DFT results

TiAlO3 (R3c)
functional: DFT (r2SCAN)
net spin moment: 0.20 Bohr magnetons per atom

HgMnCs<sub>2</sub>F<sub>6</sub> (Fm-3m)
functional: PBEsol+U
net spin moment: 0.30 Bohr magnetons per atom

Co3NiSi2 (Pm)
functional: DFT (PBEsol)
net spin moment: 0.14 Bohr magnetons per atom

Pr2O2Se (P-3m1)
functional: DFT (PBEsol)
net spin moment: 0.80 Bohr magnetons per atom

NbVSe<sub>4</sub>(100) surface (Cmmm), 17.3 Å slab
functional: DFT (PBEsol)
remark: doubtful
net spin moment: 0.11 Bohr magnetons per atom

NiFeO<sub>2</sub> (P4/mmm)
functional: DFT (LDA)
net spin moment: 1.30 Bohr magnetons per atom

ZnMnCdTe<sub>3</sub> (Imm2)
functional: DFT (LDA)
net spin moment: 0.83 Bohr magnetons per atom

Fe2PtNi (Pmmm), (110) surface, 8.5 Å film
functional: DFT (PBEsol)
net spin moment: 1.67 Bohr magnetons per atom

Co(111) surface (Fm-3m), 6.0 Å slab
functional: DFT (PBEsol)
net spin moment: 1.65 Bohr magnetons per atom

FeCo(11-20) surface (R-3m), 6.4 Å slab
functional: DFT (PBE)
net spin moment: 2.20 Bohr magnetons per atom

ZnMnTe<sub>2</sub>(10-10) surface (P-3m1), 10.7 Å slab
functional: DFT (PBE)
net spin moment: 1.21 Bohr magnetons per atom

CoAl6, (001) film, about 13 Å thick, with Ti for the outermost Al
functional: DFT (r2SCAN)
net spin moment: 0.08 Bohr magnetons per atom

FeNi(100) surface (C2/m), 4.1 Å slab
functional: DFT (r2SCAN)
net spin moment: 1.84 Bohr magnetons per atom

Mn$_2$CoCuSb$_2$ (manganese cobalt copper antimonide) (P$\bar{4}$m2)
functional: DFT (PBE)
net spin moment: 1.33 Bohr magnetons per atom

CoRh(11-20) surface (P-6m2), 4.0 Å slab
functional: DFT (PBE)
net spin moment: 1.45 Bohr magnetons per atom

VHfSe<sub>4</sub> (P2/m), two-dimensional structure, 1 layer thick
functional: PBE+D3(BJ)
net spin moment: 0.19 Bohr magnetons per atom

rutile VO<sub>2</sub>(100) surface (P4<sub>2</sub>/mnm), 6.9 Å slab
functional: DFT (PBEsol)
net spin moment: 0.33 Bohr magnetons per atom

FeB, (001) surface slab, thickness of about 7 Å, with substitution of the outermost B by Ga
functional: DFT (PBE)
net spin moment: 0.69 Bohr magnetons per atom

CsFe2As2 (I4/mmm), (101) surface, 3.6 Å film
functional: DFT (PBEsol)
net spin moment: 0.87 Bohr magnetons per atom

L12 Ni3Fe (Pm-3m), (111) surface, 4.0 Å film
functional: DFT (LDA)
net spin moment: 1.15 Bohr magnetons per atom

PbFeRu<sub>2</sub>(110) surface (Fm-3m), 11.0 Å slab
functional: DFT (PBEsol)
net spin moment: 0.95 Bohr magnetons per atom

Rh, (111) surface slab, thickness of about 11 Å, with substitution of the outermost Rh by Co
functional: DFT (PBEsol)
net spin moment: 0.90 Bohr magnetons per atom

Ni<sub>3</sub>LiNa<sub>2</sub>O<sub>6</sub>(001) surface (P-1), 6.2 Å slab
functional: DFT (PBEsol)
net spin moment: 0.25 Bohr magnetons per atom

VLi<sub>6</sub>Br<sub>7</sub>Cl (I4mm)
functional: DFT (LDA)
net spin moment: 0.20 Bohr magnetons per atom

α-TiCl<sub>3</sub>, two-dimensional structure, 2-layer-thick film
functional: PBE+D3(BJ)
net spin moment: 0.25 Bohr magnetons per atom

InFe<sub>3</sub>C (Pm-3m)
functional: RPBE
net spin moment: 0.71 Bohr magnetons per atom

MnP, (100) film, about 8 Å thick, with B for the outermost P
functional: DFT (PBEsol)
net spin moment: 0.82 Bohr magnetons per atom

CoPd (P-6m2), (11-20) surface, 5.3 Å film
functional: DFT (PBEsol)
net spin moment: 1.13 Bohr magnetons per atom

Pd<sub>3</sub>Gd(111) surface (Pm-3m), 7.1 Å slab
functional: DFT (PBEsol)
net spin moment: 1.76 Bohr magnetons per atom

Fe(001) surface (Fm-3m), 3.4 Å slab
functional: DFT (PBE)
remark: doubtful
net spin moment: 2.74 Bohr magnetons per atom

VAg3 (Pm-3m), (111) surface, 9.5 Å film
functional: LDA (VWN)
net spin moment: 0.85 Bohr magnetons per atom

Mn2HgS3 (Imm2), (100) surface, 8.1 Å film
functional: DFT (PBE)
net spin moment: 1.66 Bohr magnetons per atom